[DFT-PBEsol] GaAl3Ba2Se8 in Pm: mean electron effective mass = 0.50 electron masses